DFT results

[DFT (LDA)] rutile modification of TiO₂, (100) film at +3% biaxial strain, space group Pnn2, the ideal rutile cell's axes, single domain at 0 K and fixed strain (remark: the same calculation in r2SCAN+rVV10 missed its lab check; the cell is polar, so this may be a frozen ferroelectric's response; undoped rutile TiO2 comes out much too soft): mean static dielectric constant ε_0 = 184, static dielectric constant ε_s normal to the film plane = 130, static dielectric constant along a = 130, static dielectric constant along b = 243, total (ionic + electronic) dielectric constant in the c direction = 180
[DFT (r2SCAN)] silicon, oxygen–selenium complex (Oᵢ–Se_{Si}), charge +2, Cs symmetry, local vibrational mode: the highest of 2, an asymmetric Si-O-Si stretch: harmonic frequency ω = 1125 cm⁻¹, harmonic vibrational frequency (64-site supercell, single k-point) = 1138 cm⁻¹, harmonic vibrational frequency with ¹⁸O substituted for ¹⁶O at the defect O atom = 1074 cm⁻¹, harmonic wavenumber for ²⁸Si → ³⁰Si substitution at a site 1.59 Å from the O atom of the defect = 1119 cm⁻¹